r²SCAN on r²SCAN+rVV10 geometries run on 2H-MoS2 (space group P63/mmc) with Nb replacing 2% of the Mo atoms (3.7×10²⁰ cm⁻³), bulk layered host at its undoped r2SCAN+rVV10 lattice constants, regularly spaced neutral dopants, without spin-orbit effects (remark: the same calculation in HSE06 missed its lab check) finished: optical effective mass of the holes = 0.800 m_e, unscreened plasma energy = 0.797 eV
ωB97M-V//ωB97X-D3(BJ) run on reactant complex of the gas-phase ligand exchange Si(CH3)3(N(CH3)2) + BH3 → SiH(CH3)3 + BH2N(CH3)2, calculated as a singlet (remark: not checked against measurements) finished: enthalpy at 298 K relative to the separated reactants = -141.6 kJ/mol
r²SCAN run on In2O3 (amorphous), In atom (bonded to 5 O and 1 H; to 5 O without the defect; 2.23 Å from the defect) at interstitial H (charge -1; as H on metal; nearest metals In at 1.8 Å, In at 2.2 Å, In at 2.8 Å, In at 3.4 Å and In at 3.5 Å) (remark: such values missed their lab check, which had only other elements; a learned potential made the glass; usually not the lowest form at this charge; the sign means little, as η is near 1) finished: quadrupole coupling C_Q of ¹¹⁵In = -163 MHz, field-gradient asymmetry η = 0.96
B2GP-PLYP-D3(BJ)//ωB97X-D3(BJ) run on dissociation of an isolated GeOCl2 molecule into GeOCl and Cl⁻ upon capture of a free electron (remark: not checked against measurements) finished: thermochemical threshold energy at 0 K = 0.01 eV
r²SCAN+rVV10 run on cristobalite-like GeSe2 [I-42d], Gd on Ge's site finished: distance from the Gd atom to its nearest neighbour, Se (charge +1) = 2.74 Å, displacement of the Gd atom from the lattice site (charge +1) = 2.03 Å, distance from the Gd atom to its nearest neighbour, Se (charge 0) = 2.71 Å, displacement of the Gd atom from the lattice site (charge 0) = 0.59 Å, distance from the Gd atom to its nearest neighbour, Se (charge -1) = 2.75 Å, displacement of the Gd atom from the lattice site (charge -1) = 0.04 Å
ωB97M-V/SMD//B3LYP-D4 run on Si–Si bond scission by OH⁻ in water for the silicon model cluster Si(OH)3–SiH3, 6 added explicit waters, c(etchant) = 1 mol/L, along the associative path (remark: this method missed its lab check) finished: Gibbs energy of the product complex relative to the separated reactants (25 °C) = -129.6 kJ/mol
ωB97X-D3(BJ) run on the gas-phase ligand exchange MoOF4 + SiH(CH3)3 → MoH(O)F3 + SiF(CH3)3 finished: activation entropy at 298 K and 1 bar (from separated reactants, singlet path) = -172.2 J/(mol K), zero-point contribution to the activation enthalpy (from separated reactants, singlet path) = 4.6 kJ/mol
HSE06 on r²SCAN geometries run on reduced-density amorphous InGaZnO4 (ρ = 5.24 g cm⁻³), O atom (bonded to 1 In, 1 Ga and 1 Zn; 3.29 Å from the defect) at an O vacancy holding two H (charge 0; as two H on metals; the missing O was bonded to 2 In and 1 Ga; nearest metals Ga at 1.8 Å, In at 2.3 Å, In at 2.4 Å, Ga at 3.2 Å and Ga at 3.4 Å) (remark: such values missed their lab check; a learned potential made the glass) finished: quadrupole coupling C_Q of ¹⁷O = 4.68 MHz